Computed values

Cs2TlCl5 in I4mm by r2SCAN meta-GGA (remark: without LO-TO splitting) => highest optical phonon frequency at Γ 281 cm-1
W3Co in Pm-3n, keeping the V3Co lattice by DFT (PBEsol) => N(E) within ~0.2 eV of E_F 1.176 states/eV per atom, spin polarisation near the Fermi level -1.61 %
Ba4N2HBr in R-3m by HSE06 hybrid DFT => theoretical minimum direct band gap 2.055 eV
Cs2Pb2BrCl5 in Cm by HSE06 hybrid DFT => theoretical band gap E_g 4.05 eV
Hf2NbC3 in P-3m1 by DFT (PBEsol) (remark: without LO-TO splitting) => highest optical phonon frequency at Γ 647 cm-1
Na2Fe2OTe2 in I4/mmm by CHGNet 0.3.0 (machine-learned potential) (remark: without LO-TO splitting) => highest optical phonon frequency at Γ 285 cm-1
Li2CaMgBr4Cl2 in P1, +2% uniaxial strain along [010], other dimensions held by r2SCAN meta-GGA => theoretical minimum direct band gap 5.316 eV
Rb4SSe in P4/mmm, (001) biaxial strain, ε = +0.5% by DFT (PBEsol) => strain energy E_s 0.169 meV per atom, average in-plane stress (tensile positive) 0.159 GPa
CsBeCl3 in C2/m by AM05 (remark: doubtful: it includes the strain energy of another functional's geometry) => E_f -1.68 eV/atom
CsRb2Na3Bi2 in R-3m by r2SCANh => mean atomic volume 45.3 A^3/atom
GaSiSb in P-3m1 by SevenNet-l3i5 (machine-learned potential) => incompressibility 51 GPa
K2CdGeTe4 in I-4 by r2SCAN+SOC => E_f -0.69 eV/atom
FrNiH in Cmcm by r2SCAN meta-GGA (remark: without LO-TO splitting) => highest optical phonon frequency at Γ 1494 cm-1
Zr3C2N in I4/mmm by optB88-vdW => E_f -1.48 eV/atom
BaCa in Pmmn by rev-vdW-DF2 => N(E) within ~0.2 eV of E_F 1.325 states/eV per atom, avg. Fermi velocity v_F 2.286 10⁵ m/s
Mg2Cd3S5 in R-3m by r2SCAN+SOC => theoretical minimum direct band gap 1.605 eV